compound  space group  system  functional  remark  defect density required to reduce the lattice thermal conductivity by 10% at 300 K [per cm³]  defect density required to reduce the lattice thermal conductivity by 50% at 300 K [per cm³]
zinc-blende gallium antimonide  -  interstitial Zn, neutral charge state  r2SCAN + T-matrix and Boltzmann transport  this method missed its lab check  3.4e+18  7.4e+19
ZnInGaO4  R3m  Ba on In's site, ordered model, charge -1, no free-carrier scattering, averaged over directions  PBEsol (partly with r2SCAN force constants) + T-matrix and Boltzmann transport  the same calculation in r2SCAN missed its lab check on dopants that give free carriers; the defect's scattering is probably a little low; the real, disordered material conducts heat much less well  3e+19  8e+20
monoclinic ZrO2  P21/c  vacancy on O's site, threefold O site, charge +2, no free-carrier scattering, averaged over directions  HSE06 (partly with r2SCAN force constants) + T-matrix and Boltzmann transport  the same calculation in r2SCAN missed its lab check on dopants that give free carriers; the defect's scattering is probably a little low; the host's anharmonic force constants fit less well than usual; a lower structure may have been missed; this charge state may not be the stable one  5.2e+19  8.6e+20
B3 aluminum antimonide  -  Sb-site N, q = -1, S = 1/2, no scattering by free electrons or holes  PBEsol (partly with r2SCAN force constants) + T-matrix and Boltzmann transport  the same calculation in r2SCAN missed its lab check on dopants that give free carriers; the defect's scattering is probably a little low; leaves out scattering by the defect's spin or reorientation  5.8e+18  8.2e+19
zinc-blende silicon carbide  -  interstitial Mn, defect charge +1, carrier-phonon scattering not included  PBEsol (partly with r2SCAN force constants) + T-matrix and Boltzmann transport  the same calculation in r2SCAN missed its lab check on dopants that give free carriers; the defect's scattering is probably a little low; may not be converged in the phonon mesh  7.2e+18  1e+20
hexagonal gallium nitride  -  Ga-site Pb, q = -1, w/o free-carrier scattering, directional avg.  HSE06 (partly with r2SCAN force constants) + T-matrix and Boltzmann transport  the same calculation in r2SCAN missed its lab check on dopants that give free carriers; the defect's scattering is probably a little low  1.5e+18  3.5e+19
corundum-type gallium oxide  -  O-site N, orientationally averaged, +5 charge state, N displaced on relaxation into an interstitial–vacancy-like pair, without phonon–carrier scattering  HSE06 (partly with r2SCAN force constants) + T-matrix and Boltzmann transport  the same calculation in r2SCAN missed its lab check on dopants that give free carriers; the defect's scattering is probably a little low  1.4e+19  2.4e+20
germanium-I  -  substitutional Te, q = +1, S = 1/2, no scattering by free electrons or holes  PBEsol (partly with r2SCAN force constants) + T-matrix and Boltzmann transport  the same calculation in r2SCAN missed its lab check on dopants that give free carriers; leaves out scattering by the defect's spin or reorientation; from a small supercell, whose images affect the defect strongly; the host's gap nearly or wholly closes in this functional  1.8e+19  3.2e+20